We ran rev-vdW-DF2 on Nb(CH3NCH2)(N(CH3)2)4 adsorbed on Si-terminated NbSi2(10-12) and found that its shortest interfacial Nb–Si bond, adsorbate Nb to surface Si is 3.22 Å, its shortest interfacial C–Si bond, adsorbate C to surface Si is 1.93 Å, its shortest interfacial N–Nb bond, adsorbate N to surface Nb is 2.37 Å, its shortest interfacial N–Si bond, adsorbate N to surface Si is 1.89 Å, its length of the Nb–C bond in the adsorbed state is 2.58 Å and its d_max(Nb-N) within the adsorbate is 2.49 Å.